Computed values

Within r2SCAN, BaAg2SnS4 (space group I222) is found to have a mass density of 4.90 g/cm³, a formation energy ΔE_cp relative to the most competing phases of -45 meV atom⁻¹ and an energy of cohesion of 3.77 eV/atom. When it is measured, the density is 5.022 g/cm³ (orthorhombic, X-ray density).

Within r2SCAN, trigonal Mg5Cu4Ge (space group P321) is found to have a mass density of 4.62 g/cm³, a formation energy ΔE_cp relative to the most competing phases of 58 meV atom⁻¹, an energy of cohesion of 2.93 eV/atom and an electronic DOS g(E_F) of 0.19 per eV per atom.

orthorhombic Ta2WO8 (space group Cmmm) was studied in r2SCAN, where its mass density equals 8.62 g/cm³ and its energy of cohesion equals 7.03 eV/atom.

orthorhombic Gd3NTe3 (space group Pnma) was studied in r2SCAN+rVV10, where its mass density equals 7.38 g/cm³, its formation energy ΔE_cp relative to the most competing phases equals 25 meV atom⁻¹ and its energy of cohesion equals 5.31 eV/atom.

hexagonal NaYPt6Au2B2 (space group P6/mmm) was studied in r2SCAN, where its mass density equals 14.20 g/cm³, its formation energy ΔE_cp relative to the most competing phases equals 17 meV atom⁻¹, its energy of cohesion equals 5.50 eV/atom and its electronic DOS g(E_F) equals 0.23 per eV per atom.

Within r2SCAN+rVV10, monoclinic Cs2TlYI6 (space group P2_1/c) is found to have a mass density of 4.67 g/cm³, a formation energy ΔE_cp relative to the most competing phases of 19 meV atom⁻¹ and an energy of cohesion of 3.23 eV/atom.

Within r2SCAN+rVV10, monoclinic (H3O)Ti2O3(HF)F3·2H2O (space group P2_1) is found to have a mass density of 2.49 g/cm³, a formation energy ΔE_cp relative to the most competing phases of 63 meV atom⁻¹ and an energy of cohesion of 4.46 eV/atom.

tetragonal Ca2YO3 (space group I4/mmm) was studied in r2SCAN+rVV10, where its mass density equals 4.43 g/cm³, its formation energy ΔE_cp relative to the most competing phases equals 73 meV atom⁻¹, its energy of cohesion equals 6.09 eV/atom and its electronic DOS g(E_F) equals 0.19 per eV per atom.

Within r2SCAN+D4, monoclinic Fr3SbTe3 (space group C2/c) is found to have a mass density of 5.67 g/cm³ and a formation energy ΔE_cp relative to the most competing phases of -59 meV atom⁻¹.

Pd5In8 (space group Pm-3m) was studied in r2SCAN, where its mass density equals 9.05 g/cm³, its energy of cohesion equals 3.55 eV/atom and its electronic DOS g(E_F) equals 0.36 per eV per atom.

Within r2SCAN, orthorhombic La3PdGa (space group Cmmm) is found to have a mass density of 6.89 g/cm³, a formation energy ΔE_cp relative to the most competing phases of 59 meV atom⁻¹, an energy of cohesion of 4.33 eV/atom and an electronic DOS g(E_F) of 1.26 per eV per atom.

orthorhombic LaPd5Hg4 (space group Cmmm) was studied in r2SCAN, where its mass density equals 12.71 g/cm³, its formation energy ΔE_cp relative to the most competing phases equals 100 meV atom⁻¹, its energy of cohesion equals 3.00 eV/atom and its electronic DOS g(E_F) equals 0.32 per eV per atom.

Ti2AuN (space group P63/mmc) (no spin) was studied in r2SCAN, where its mass density equals 9.55 g/cm³, its energy of cohesion equals 5.60 eV/atom and its electronic DOS g(E_F) equals 0.368 per eV per atom.

Within r2SCAN, hexagonal Fe5Ge3B (space group P6_3/mcm) is found to have a mass density of 8.23 g/cm³, an energy of cohesion of 4.54 eV/atom and an electronic DOS g(E_F) of 0.457 per eV per atom.

Within r2SCAN+U, tetragonal MnF2 (space group I4_1/amd) is found to have a mass density of 3.48 g/cm³ and a formation energy ΔE_cp relative to the most competing phases of 38 meV atom⁻¹. In experiments on MnF2 (P42/mnm), the density is 3.98 g/cm³ (single crystal).

monoclinic BiP9 (space group P2_1/m) was studied in r2SCAN, where its mass density equals 3.25 g/cm³ and its energy of cohesion equals 3.29 eV/atom.

Within r2SCAN+rVV10, tetragonal CsPd2AlGe (space group I4/mmm) is found to have a mass density of 6.62 g/cm³, a formation energy ΔE_cp relative to the most competing phases of 84 meV atom⁻¹, an energy of cohesion of 4.04 eV/atom and an electronic DOS g(E_F) of 0.44 per eV per atom.

Within r2SCAN+U, Mg11Mo12O48 (space group P-1) is found to have a mass density of 3.82 g/cm³ and a formation energy ΔE_cp relative to the most competing phases of 60 meV atom⁻¹.

Within r2SCAN, monoclinic Y2HfSnW2O12 (space group P2) is found to have a mass density of 7.77 g/cm³, a formation energy ΔE_cp relative to the most competing phases of 68 meV atom⁻¹ and an energy of cohesion of 6.68 eV/atom.

hexagonal Rb3Bi7O9Se3 (space group P6_3) was studied in r2SCAN, where its mass density equals 5.77 g/cm³, its formation energy ΔE_cp relative to the most competing phases equals 32 meV atom⁻¹ and its energy of cohesion equals 3.54 eV/atom.

Within r2SCAN+U, cubic Ni16Si7PoO32 (space group P-43m) is found to have a mass density of 5.67 g/cm³ and a formation energy ΔE_cp relative to the most competing phases of 21 meV atom⁻¹.

trigonal CsPt2Sn3 (space group P-3m1) was studied in r2SCAN, where its mass density equals 8.66 g/cm³, its formation energy ΔE_cp relative to the most competing phases equals 133 meV atom⁻¹, its energy of cohesion equals 4.05 eV/atom and its electronic DOS g(E_F) equals 0.34 per eV per atom.

Within r2SCAN, W9FeAl (space group Cmmm) is found to have a mass density of 16.97 g/cm³, a formation energy ΔE_cp relative to the most competing phases of 46 meV atom⁻¹, an energy of cohesion of 7.27 eV/atom and an electronic DOS g(E_F) of 0.39 per eV per atom.

Within r2SCAN, rhombohedral LiBiSe2 (space group R-3m) is found to have a mass density of 6.39 g/cm³, a formation energy ΔE_cp relative to the most competing phases of -16 meV atom⁻¹ and an energy of cohesion of 3.05 eV/atom.

Within r2SCAN+U+rVV10, monoclinic Fe10O11 (space group C2) is found to have a mass density of 5.49 g/cm³ and a formation energy ΔE_cp relative to the most competing phases of 44 meV atom⁻¹.

Within r2SCAN, cubic Ti8C3N4 (space group P4_332) is found to have a mass density of 5.06 g/cm³, a formation energy ΔE_cp relative to the most competing phases of -24 meV atom⁻¹, an energy of cohesion of 6.85 eV/atom and an electronic DOS g(E_F) of 0.30 per eV per atom.

Within r2SCAN, Rh2Te3 (space group R-3c) is found to have a mass density of 8.43 g/cm³, a formation energy ΔE_cp relative to the most competing phases of 11 meV atom⁻¹, an energy of cohesion of 3.97 eV/atom and an electronic DOS g(E_F) of 0.30 per eV per atom.

Within r2SCAN+rVV10, NaMg4Te4I (space group P213) is found to have a mass density of 3.79 g/cm³ and an energy of cohesion of 3.03 eV/atom.

Within r2SCAN+rVV10, orthorhombic BaCdSiSe4 (space group Ama2) is found to have a mass density of 4.83 g/cm³, a formation energy ΔE_cp relative to the most competing phases of -7 meV atom⁻¹ and an energy of cohesion of 3.92 eV/atom.

Within r2SCAN+rVV10, triclinic Mg2FeRu3Os2Si8 (space group P-1) is found to have a mass density of 7.67 g/cm³, a formation energy ΔE_cp relative to the most competing phases of 10 meV atom⁻¹ and an energy of cohesion of 5.77 eV/atom.

Within r2SCAN, Sc10V10C19 (space group R-3m) is found to have a mass density of 4.64 g/cm³, an energy of cohesion of 6.52 eV/atom and an electronic DOS g(E_F) of 0.352 per eV per atom.

Within r2SCAN+rVV10, Zr2NbTe3 (space group P-62m) is found to have a mass density of 7.88 g/cm³, a formation energy ΔE_cp relative to the most competing phases of 126 meV atom⁻¹, an energy of cohesion of 5.15 eV/atom and an electronic DOS g(E_F) of 0.72 per eV per atom.